Computed values

Q: What does HSE06+D3(BJ) give for iodine incorporated on the sulfur sublattice (IS) (site 1 of 5) in Hf3Ta2S5Se5 (P3m1) (1 out of 15)?
A: The mean density of states in a window of roughly ±0.4 eV centred on EF is 0.250 states/eV per atom.

Task: estimate the TASK result for the (1 0 1) Sr2Pd surface (I4/mcm) (slab thickness = 12.7 Å).
Answer: work function φ 2.08 eV

Task: estimate the DFT (r2SCAN) result for the (1 1 0) half-Heusler NaCdAs surface (slab thickness = 4.6 Å).
Answer: ionisation energy 3.52 eV

Q: What does hybrid DFT (HSE06) give for ordered In0.3Ga0.5Al0.2P0.6As0.4 (C2)?
A: The enthalpy of formation is -0.46 eV per atom.

Q: What does hybrid DFT (HSE06) give for zinc incorporated on the magnesium sublattice (ZnMg) in MgScIrPt (P4mm) (1 out of 8)?
A: The energy of substitution is 0.41 eV.

Task: estimate the DFT-PBEsol result for the (1 0 0) HfAgGe2 surface (P4/nmm) (slab thickness = 5.8 Å).
Answer: surface energy per unit area 1.67 J/m²

Q: What does DFT (r2SCAN) give for vanadium incorporated on the molybdenum sublattice in Ta3MoAsP3 (Amm2) (doped with 25% vanadium)?
A: The mean density of states in a window of roughly ±0.4 eV centred on EF is 0.304 states/eV per atom.

Q: What does DFT-PBEsol give for S substituting for Se in chalcopyrite CuGaSe2 (I-42d) (1 in 16)?
A: The energy of substitution is -0.29 eV.